DFT results

RPBE//rev-vdW-DF2 predicts that the reaction Ti(CH3CH(CH3)O)4* → Ti(CH3CH(CH3)O)3* + CH3CH(CH3)O* on Si-terminated C49-TiSi2(021) (axes a < c < b) (remark: the reactant is unbound in this method, so this means little) has a forward activation barrier from the adsorbed reactant of 0.23 eV.
optB88-vdW//rev-vdW-DF2 gives MoO2(CH3)I* on Mo(111) (remark: the same calculation in rev-vdW-DF2 missed its lab check) an E_form (ref. Mo(s), CH4(g), HI(g), H2O(g), H2(g)) of -5.16 eV.
optB88-vdW//rev-vdW-DF2 predicts that CHCCHCO adsorbed on Ru(10-11) (remark: the same calculation in rev-vdW-DF2 missed its lab check) has an adsorption energy E_ads (negative = bound) of -4.97 eV and a formation energy (gas-phase references: CH4, H2O, H2) of 3.46 eV.
r²SCAN+rVV10//rev-vdW-DF2 predicts that Ta(NH2)Br5* → Ta(NH)Br5* + H* on the N-terminated ε-TaN(10-11) surface (remark: the same calculation in rev-vdW-DF2 missed its lab check; a lower path, on which other bonds change too, may exist; the barrier may be far too high, as the path may not begin at the reactant's lowest pose) has a forward activation barrier from the adsorbed reactant of 0.88 eV.
optB88-vdW on rev-vdW-DF2 geometries predicts that an ordered monolayer of the aminosilane C22H49NSi (O-H* + R-SiMe2(NMe2) → O-SiMe2R* + HNMe2, R = octadecyl) on SiO2(101) (α-cristobalite, 4.9 single Si-OH/nm²) (2.45 molecules/nm², 2 per cell) (remark: this kind of calculation missed its lab check; such changes were mostly too negative) has a ΔWF upon coating (vacuum-level offset, band bending not included) of -0.64 eV.
GGA-PBEsol gives Nb2CS MAX phase [P6_3/mmc, no. 194] (after r2SCAN structural relaxation) a Sharvin conductance per unit area through the (0001) plane of 0.363 ×10¹⁵ S/m², a Sharvin conductance per unit area through the (10-10) plane of 0.759 ×10¹⁵ S/m², a Sharvin conductance per unit area through the (11-20) plane of 0.746 ×10¹⁵ S/m² and a Sharvin conductance per unit area through the (10-11) plane of 0.748 ×10¹⁵ S/m².
ωB97X-D3(BJ) gives the gas-phase reaction Mo(N(CH3)2)4 + cyclo[CH2SiH2CH2SiH2] → Mo(CH2SiH2CH2SiH2N(CH3)2)(N(CH3)2)3 (second reactant: a molecular model of a carbosilane ring of two Si; surface modeled: a low-k organosilicate) a ΔrS(298 K, 1 bar) of -152.6 J/(mol K) and a ΔZPVE from reactants to products of 6.5 kJ/mol.
rev-vdW-DF2 gives Nb(CH3O)5 adsorbed on Si-terminated NbSi2(10-12) (remark: this method missed its lab check on binding energies) a harmonic ΔG_ads at 200 °C, 10 Pa of -0.64 eV, a harmonic ΔG_ads at 300 °C, 10 Pa of -0.26 eV and a harmonic ΔG_ads at 400 °C, 10 Pa of 0.11 eV.